DFT results

crystal & symmetry & case & theory & remark & result & expt. \\
\hline
monoclinic Sr-Pd-Zn compound Sr$_2$Pd$_2$Zn & C2/c & - & r2SCAN & - & calculated energy gap 0.0 eV & - \\
TaBGe2 & P3m1 & - & PET-OMat-S (machine-learned potential) & without LO-TO splitting & ω$_{max}$(Γ) 496 cm^-1 & - \\
hexagonal manganese arsenide & P6$_3$/mmc & constrained to the MnSb lattice & AM05 & - & net magnetic moment μ 1.7 μ_B/atom & unstrained MnAs (NiAs type, P63/mmc): saturation moment per atom 1.7 μB (extrapolated to 0 K, magnetization) \\
monoclinic TiVCo$_2$Si$_2$ (titanium vanadium cobalt silicide) & P2$_1$/m & ε$_{biax}$ = +2% in the (001) plane & LDA & - & E$_{strained}$ − E$_{unstrained}$ 10.58 meV per atom; average in-plane stress (σ$_{xx}$ + σ$_{yy}$)/2 (tensile > 0) 7.037 GPa & - \\
trigonal NbSiC$_2$ & P3m1 & +1.2% uniaxial strain parallel to [0001] & r2SCAN & - & strain averaged over the two transverse directions -0.265 % & - \\
CaPbSe2 & P4/mmm & - & PBE & doubtful & average ε$_∞$ 12.51; isotropically averaged refractive index n(λ → ∞) 3.536 & - \\
trigonal CuZnO$_2$ (copper zinc oxide) & P3m1 & constrained to the CdZnO$_2$ lattice & r2SCAN & doubtful: a control may not isolate what it is meant to, or may not be quite as described & net magnetic moment μ 0.2 μ_B/atom & - \\
rhombohedral Y$_2$Fe$_{17}$C$_3$ (yttrium iron carbide) & R-3m & - & PET-OMat-S (machine-learned potential) & - & volume 12 Å³ per atom & - \\
trigonal MgZnO$_2$ (magnesium zinc oxide) & P3m1 & +1.5% uniaxial strain parallel to [0001] & PBE+D3 & - & directional harmonic mean hole mass ⟨1/m$_h$*⟩⁻¹ 1.030 mₑ & - \\
hexagonal Mn$_2$SSe & P-6m2 & +2% uniaxial strain parallel to [1-100] & LAK & - & calculated energy gap 0.5 eV & - \\
CsKPtF6 & F-43m & - & PW91 & - & calculated energy gap 2.8 eV & - \\
LiHgC12 & P6/mmm & on the lattice of LiZnC12 & PBEsol & - & D(E) averaged from about 0.4 eV below to about 0.4 eV above E$_F$ 0.132 states/eV per atom & - \\
rhombohedral WMg$_6$SeO$_{12}$ & R-3 & - & PBEsol & - & heat of formation -2.3 eV per atom & - \\
Cu2InAlO4 & P-3m1 & - & GW (G₀W₀@PBE) & - & calculated energy gap 1.7 eV & - \\
Pb2SiC & Pmm2 & - & PBE & - & heat of formation 0.5 eV per atom & - \\
trigonal Ge$_5$Si & P3m1 & ε$_{biax}$ = +2% in the (0001) plane & PBEsol & without LO-TO splitting & ω$_{max}$(Γ) 381 cm^-1 & - \\